First-principles data

crystal, symmetry, functional, result
ordered Ba₀.₅Sr₀.₅AgSeF, #99, r2SCAN, number of 2p electrons per fluorine atom in filled states 5.7; centroid of the occupied F 2p PDOS (E_VBM = 0) -5.13 eV
C₁₂H₁₆F₆N₂O₄V₂, #2, r2SCAN+rVV10, number of 2p electrons per carbon atom in filled states 2.5; centroid of the occupied C 2p PDOS (E_VBM = 0) -6.01 eV; number of 2p electrons per oxygen atom in filled states 4.8; centroid of the occupied O 2p PDOS (E_VBM = 0) -4.33 eV; number of 2p electrons per fluorine atom in filled states 5.6; centroid of the occupied F 2p PDOS (E_VBM = 0) -5.00 eV
ordered Sr₀.₂₅Ca₀.₇₅Se, #65, r2SCAN+rVV10, number of 4p electrons per selenium atom in filled states 5.4; centroid of the occupied Se 4p PDOS (E_VBM = 0) -1.46 eV
Sr2AgAs2, C2/m, r2SCAN+rVV10, number of 4d electrons per silver atom in filled states 9.8; occupied Ag 4d band centre relative to EF -5.80 eV; number of 4s electrons per arsenic atom in filled states 1.7; occupied As 4s band centre relative to EF -10.99 eV; number of 4p electrons per arsenic atom in filled states 4.5; occupied As 4p band centre relative to EF -2.72 eV
EuCu5Al7, Imm2, r2SCAN, number of 5d electrons per europium atom in filled states 2.5; occupied Eu 5d band centre relative to EF -2.89 eV; number of 4f electrons per europium atom in filled states 6.7; occupied Eu 4f band centre relative to EF -0.43 eV; number of 3d electrons per copper atom in filled states 9.7; occupied Cu 3d band centre relative to EF -3.83 eV
PbAcCu₂F₈, #82, r2SCAN+U, number of 6s electrons per lead atom in filled states 1.9; occupied Pb 6s band centre relative to EF -6.51 eV; number of 6p electrons per lead atom in filled states 0.6; occupied Pb 6p band centre relative to EF -5.92 eV; number of 3d electrons per copper atom in filled states 9.5; occupied Cu 3d band centre relative to EF -2.84 eV
Ni₂PdBi₄, #12, r2SCAN, number of 3d electrons per nickel atom in filled states 8.9; occupied Ni 3d band centre relative to EF -1.83 eV; number of 4d electrons per palladium atom in filled states 9.3; occupied Pd 4d band centre relative to EF -3.29 eV; number of 6s electrons per bismuth atom in filled states 1.8; occupied Bi 6s band centre relative to EF -11.05 eV
Mn₉Fe₄Ga₁₁, #65, r2SCAN, number of 4p electrons per gallium atom in filled states 2.6; occupied Ga 4p band centre relative to EF -4.01 eV
Tl₃SnBr₆, #148, r2SCAN+rVV10, number of 6s electrons per thallium atom in filled states 1.9; centroid of the occupied Tl 6s PDOS (E_VBM = 0) -4.56 eV; number of 6p electrons per thallium atom in filled states 0.8; number of 5s electrons per tin atom in filled states 1.6; centroid of the occupied Sn 5s PDOS (E_VBM = 0) -6.41 eV; number of 5p electrons per tin atom in filled states 1.7
Ca₂ScNpN₄, #10, r2SCAN, number of 2p electrons per nitrogen atom in filled states 4.2; centroid of the occupied N 2p PDOS (E_VBM = 0) -3.02 eV
BaAl₂Si₂, #62, r2SCAN, number of 5p electrons per barium atom in filled states 5.9; occupied Ba 5p band centre relative to EF -13.99 eV; number of 3p electrons per aluminum atom in filled states 2.1; occupied Al 3p band centre relative to EF -4.12 eV; number of 3p electrons per silicon atom in filled states 3.4; occupied Si 3p band centre relative to EF -2.78 eV
Gd₂Ge₂O₇, #2, r2SCAN, number of 4p electrons per germanium atom in filled states 1.0; centroid of the occupied Ge 4p PDOS (E_VBM = 0) -3.95 eV; number of 2p electrons per oxygen atom in filled states 5.0; centroid of the occupied O 2p PDOS (E_VBM = 0) -2.24 eV
Sr₃InP, #12, r2SCAN+rVV10, number of 5s electrons per indium atom in filled states 1.5; occupied In 5s band centre relative to EF -5.15 eV; number of 5p electrons per indium atom in filled states 3.1; occupied In 5p band centre relative to EF -1.08 eV; number of 3p electrons per phosphorus atom in filled states 4.9; occupied P 3p band centre relative to EF -2.00 eV
ScWB₄, #191, r2SCAN, number of 3d electrons per scandium atom in filled states 2.0; occupied Sc 3d band centre relative to EF -3.52 eV; number of 5d electrons per tungsten atom in filled states 4.8; occupied W 5d band centre relative to EF -4.92 eV; number of 2p electrons per boron atom in filled states 2.5; occupied B 2p band centre relative to EF -6.00 eV
Ta₄Fe₄Si₇, #139, r2SCAN, number of 5d electrons per tantalum atom in filled states 4.2; occupied Ta 5d band centre relative to EF -3.04 eV; number of 3d electrons per iron atom in filled states 7.0; occupied Fe 3d band centre relative to EF -2.61 eV; number of 3p electrons per silicon atom in filled states 2.9; occupied Si 3p band centre relative to EF -4.66 eV
K₂AgAsBr₆, #148, r2SCAN+rVV10, number of 4p electrons per arsenic atom in filled states 2.4; number of 4p electrons per bromine atom in filled states 5.5; centroid of the occupied Br 4p PDOS (E_VBM = 0) -2.49 eV
ScMnFe₄, #216, r2SCAN, number of 3d electrons per scandium atom in filled states 2.0; occupied Sc 3d band centre relative to EF -1.56 eV; number of 3d electrons per manganese atom in filled states 5.6; occupied Mn 3d band centre relative to EF -2.21 eV; number of 3d electrons per iron atom in filled states 6.8; occupied Fe 3d band centre relative to EF -2.02 eV
C₁₅H₂₀O₄, #4, r2SCAN+rVV10, number of 2p electrons per carbon atom in filled states 2.8; centroid of the occupied C 2p PDOS (E_VBM = 0) -4.36 eV; number of 1s electrons per hydrogen atom in filled states 0.7; centroid of the occupied H 1s PDOS (E_VBM = 0) -4.61 eV; number of 2p electrons per oxygen atom in filled states 4.6; centroid of the occupied O 2p PDOS (E_VBM = 0) -3.44 eV
Ba5(AsO4)3Cl, P63/m, r2SCAN, number of 5p electrons per barium atom in filled states 5.9; centroid of the occupied Ba 5p PDOS (E_VBM = 0) -9.97 eV; number of 4s electrons per arsenic atom in filled states 0.5; centroid of the occupied As 4s PDOS (E_VBM = 0) -7.13 eV; number of 4p electrons per arsenic atom in filled states 1.2; centroid of the occupied As 4p PDOS (E_VBM = 0) -3.79 eV
MnRh4Ir, Cmmm, r2SCAN, number of 3d electrons per manganese atom in filled states 5.5; occupied Mn 3d band centre relative to EF -3.06 eV; number of 4d electrons per rhodium atom in filled states 8.2; occupied Rh 4d band centre relative to EF -3.08 eV; number of 5d electrons per iridium atom in filled states 7.9; occupied Ir 5d band centre relative to EF -3.47 eV
C₁₂H₁₂FNO₃, #2, r2SCAN+rVV10, number of 2p electrons per carbon atom in filled states 2.7; centroid of the occupied C 2p PDOS (E_VBM = 0) -5.33 eV; number of 1s electrons per hydrogen atom in filled states 0.7; centroid of the occupied H 1s PDOS (E_VBM = 0) -5.81 eV; number of 2p electrons per oxygen atom in filled states 4.5; centroid of the occupied O 2p PDOS (E_VBM = 0) -3.85 eV
TeAt, C2/m, r2SCAN+rVV10, number of 5s electrons per tellurium atom in filled states 1.9; centroid of the occupied Te 5s PDOS (E_VBM = 0) -11.22 eV; number of 5p electrons per tellurium atom in filled states 3.9; centroid of the occupied Te 5p PDOS (E_VBM = 0) -3.08 eV; number of 6p electrons per astatine atom in filled states 5.1; centroid of the occupied At 6p PDOS (E_VBM = 0) -1.87 eV
MgZr₂Rh₅B₂, #127, r2SCAN, number of 4d electrons per zirconium atom in filled states 2.9; occupied Zr 4d band centre relative to EF -3.17 eV; number of 4d electrons per rhodium atom in filled states 8.3; occupied Rh 4d band centre relative to EF -3.36 eV; number of 2p electrons per boron atom in filled states 2.5; occupied B 2p band centre relative to EF -4.63 eV
La₂CdO₂S₂, #137, r2SCAN, number of 2p electrons per oxygen atom in filled states 4.7; centroid of the occupied O 2p PDOS (E_VBM = 0) -2.28 eV; number of 3p electrons per sulfur atom in filled states 5.0; centroid of the occupied S 3p PDOS (E_VBM = 0) -1.51 eV
Ba₄PuNb₃O₁₂, #229, r2SCAN+U, number of 4d electrons per niobium atom in filled states 2.8; occupied Nb 4d band centre relative to EF -5.53 eV; number of 2p electrons per oxygen atom in filled states 5.0; occupied O 2p band centre relative to EF -5.31 eV
C₇H₁₁ClN₂O₂S, #2, r2SCAN+rVV10, number of 2p electrons per nitrogen atom in filled states 3.5; centroid of the occupied N 2p PDOS (E_VBM = 0) -5.05 eV; number of 3p electrons per sulfur atom in filled states 3.7; centroid of the occupied S 3p PDOS (E_VBM = 0) -2.61 eV; number of 3p electrons per chlorine atom in filled states 5.7; centroid of the occupied Cl 3p PDOS (E_VBM = 0) -0.46 eV
Ba₂Ga₃Te₆O₁₆F₅, #127, r2SCAN, number of 2p electrons per fluorine atom in filled states 5.6; centroid of the occupied F 2p PDOS (E_VBM = 0) -3.32 eV
Sc₂Zr₄Ga₃C₃, #15, r2SCAN, number of 3d electrons per scandium atom in filled states 1.7; occupied Sc 3d band centre relative to EF -1.99 eV; number of 4d electrons per zirconium atom in filled states 2.9; number of 4s electrons per gallium atom in filled states 1.2; occupied Ga 4s band centre relative to EF -5.86 eV; number of 4p electrons per gallium atom in filled states 2.3
BaAlSi, P63/mmc, r2SCAN, number of 5p electrons per barium atom in filled states 6.0; occupied Ba 5p band centre relative to EF -13.75 eV; number of 3p electrons per aluminum atom in filled states 2.5; occupied Al 3p band centre relative to EF -3.00 eV; number of 3p electrons per silicon atom in filled states 3.5; occupied Si 3p band centre relative to EF -2.66 eV
Bi₄SnS₇, #8, r2SCAN+rVV10, number of 6s electrons per bismuth atom in filled states 2.0; centroid of the occupied Bi 6s PDOS (E_VBM = 0) -10.84 eV; number of 6p electrons per bismuth atom in filled states 2.2; number of 5s electrons per tin atom in filled states 1.8; centroid of the occupied Sn 5s PDOS (E_VBM = 0) -5.41 eV; number of 5p electrons per tin atom in filled states 1.7
Mn3IBr7, Cm, r2SCAN+U+rVV10, number of 3d electrons per manganese atom in filled states 5.2; occupied Mn 3d band centre relative to EF -3.86 eV; number of 5p electrons per iodine atom in filled states 5.3; occupied I 5p band centre relative to EF -1.97 eV; number of 4p electrons per bromine atom in filled states 5.4; occupied Br 4p band centre relative to EF -2.21 eV
Ba₂PdPt₄Sb₃, #115, r2SCAN, number of 5s electrons per antimony atom in filled states 1.7; occupied Sb 5s band centre relative to EF -9.88 eV; number of 5p electrons per antimony atom in filled states 3.6; occupied Sb 5p band centre relative to EF -3.69 eV